First-principles data

GaAgHf (P6̄m2)
functional: r2SCAN
volume: 17.8 Å³ per atom

PdLaGe (P6₃/mmc)
functional: MACE-MPA-0 (machine-learned potential)
volume: 23.5 Å³ per atom

In₅P₂As₂Sb (Imm2)
functional: PET-OMAD-S (machine-learned potential)
volume: 28.2 Å³ per atom

Ag4Sn2S2TeSe3 (P1)
functional: r2SCAN
volume: 27.5 Å³ per atom

GaInSe₂ (P2₁/m)
functional: PBEsol
remark: doubtful: it relaxed to a cell whose proportions differ from the given one's by over 8%
volume: 29.3 Å³ per atom

NiIrSi₂ (Pmc2₁)
functional: r2SCAN
volume: 13.1 Å³ per atom

RuYSi (P4/nmm)
functional: HSE06
volume: 19.1 Å³ per atom

Ga₃Ir₄Ge (P4/mmm)
functional: vdW-DF-C09
volume: 14.2 Å³ per atom